Computed values

VSn₃Se₈ (P3̄m1) / LDA / density of states within about 0.4 eV of the Fermi energy: 0.579 states/eV per atom / spin polarization ratio near the Fermi energy: 30.01 % / maximum atom-resolved spin moment: 0.921 Bohr magnetons